| crystal | symmetry | case | functional | result | observed |
|---|---|---|---|---|---|
| ordered Ga0.5Al0.5As0.5P0.5 | R3m, no. 160 | temperature: 600, bands: hse06, carriers: holes, doping: 19 | derived from AMSET without the carriers' screening of phonons (r²SCAN's bands fitted to HSE06's, with spin-orbit coupling), and from the phonons' Boltzmann equation (r²SCAN) | peak p-type ZT at 600 K with the lattice thermal conductivity scaled from 300 K 0.052 | - |
| Ta4Ba5O15 | P-3m1, no. 164 | - | DFT-HSE06 | calculated minimum vertical gap between the valence and conduction bands 4.58 eV; calculated band gap with SOC 4.46 eV | band gap 3.9 eV (layered perovskite type, powder) |
| PbTl2Na | I4/mmm, no. 139 | - | Eliashberg theory (on r²SCAN's linear response, with PBEsol's spin-orbit correction) | clean-limit coherence length (r2SCAN, with any SOC correction) 153 nm; λ⟨ω²⟩ 28.7 meV²; α²F-weighted log-average phonon energy from r2SCAN, including any correction for SOC 4.0 meV | - |
| SnZn2Ni5 | Cmmm, no. 65 | spin-orbit: if heavy | the bands' velocities (r²SCAN, with PBEsol's spin-orbit correction) | unscreened plasma frequency ωp from the r²SCAN functional 3.18 eV | - |
| MgCu2SiSe2S2 | C2, no. 5 | - | DFT-HSE06 | ΔEf -0.77 eV/atom | - |
| Gd3MgO | Pm-3m | - | r²SCAN, at 300 K with vibrations | equilibrium volume at 300 K (r2SCAN + phonons) 23.70 Å^3/atom | - |
| Bi4CaO9 | P2/c, no. 13 | - | r²SCAN+rVV10 | r2SCAN phonon thermal conductivity in the a direction at 300 K from Boltzmann transport theory 1.57 W m-1 K-1; phonon thermal conductivity along b at 300 K from r²SCAN Boltzmann transport calculations 1.47 W m-1 K-1; κL,c(300 K) from DFT (r2SCAN) + phonon BTE 1.87 W m-1 K-1; Λ50 at 300 K (phonon BTE, r2SCAN) 17.6 nm; direction-averaged phonon thermal conductivity of the isotopically pure crystal at 300 K from the Boltzmann transport equation with r2SCAN 1.66 W m-1 K-1; four-phonon (4ph) share of scattering among the phonons responsible for heat transport at 300 K from the Peierls–Boltzmann equation in r2SCAN 8.2 % | - |
| ordered GeTe0.75Se0.25 | R3m, no. 160 | - | Boltzmann equation in r²SCAN+rVV10 | κL,max/κL,min at 300 K (r2SCAN, BTE) 1.28; smallest eigenvalue of the κL tensor at 300 K (r2SCAN-BTE) 1.97 W m-1 K-1; mean relative phonon linewidth at 300 K (dispersion-corrected r2SCAN) 2.0 %; mean κ_lat at T = 300 K obtained by solving the phonon Boltzmann equation with r2SCAN force constants 2.34 W m-1 K-1 | - |
| VTa3O8 | Cm, no. 8 | - | DFT-r2SCAN | highest magnetic moment on any atom 1.86 μB; saturation magnetisation μ_0M_s 0.00 T; absolute value of the spin polarization at EF 0.00 %; energetic preference for ferromagnetism over the lowest-lying alternative ordering -20 meV per magnetic atom | - |
| AlCa3SbO7 | I4mm, no. 107 | - | DFT-HSE06 | calculated band-gap energy 3.73 eV | - |
| PtZnMgO4 | P4122, no. 91 | - | DFT-r2SCAN | ΔEf -1.66 eV/atom | - |
| Sc5MgIn3 | P63/mcm | - | DFT-PBEsol | net magnetization 0.00 μB per atom | - |